[r²SCAN] AgGa₃Mg₂(101) surface [Cmcm]: surface energy σ = 0.57 J/m2
[derived from HSE06, and from the study of doping limits (r²SCAN+rVV10, against HSE06's band edges)] Sb4Te3Se3 [Cm]: separation of the n-type and p-type Fermi-level pinning energies = 0.68 eV
[r²SCAN with independent particles and HSE06's gap] magnesium orthotellurate [R3̄], gap: HSE06, wavelength: 589, thickness: 500: spread of the absorption onset energy E_onset between polarisations = 0.20 eV, optical absorption coefficient α at 589 nm = 0.00 per μm, maximum theoretical power conversion efficiency (PCE) of a solar absorber layer 500 nm thick = 0.0 %, high-frequency dielectric constant ε_∞ in the independent-particle approximation = 3.03, ν_d = 53.4
[r²SCAN] cubic antiperovskite Ba₃OSn: mass density = 5.55 g cm⁻³, cohesive energy = 4.07 eV atom⁻¹, DOS at the Fermi level = 0.02 per eV per atom
[PET-MAD, by classical dynamics] HfMoN [P4/nmm], temperature: 1600: mean linear thermal expansion coefficient from 300 to 1600 K by molecular dynamics with a universal interatomic potential = 6.9 ppm/K
[r²SCAN] CuGe₃Sr(110) surface [I4mm]: surface energy σ = 0.78 J/m2
[r²SCANh] gallium orthoniobate [C2/m]: calculated electronic band gap = 4.94 eV
[the study of a defect in HSE06 (with r²SCAN's lattice and size correction)] Ba2Nb2O7 [C2/m], La on Ba's site: donor level below the CBM (HSE06) = 0.76 eV, acceptor transition level of the defect above the valence band maximum (HSE06) = 5.51 eV, deepest defect energy level above the VBM or below the CBM, whichever is closer (DFT-HSE06) = 0.76 eV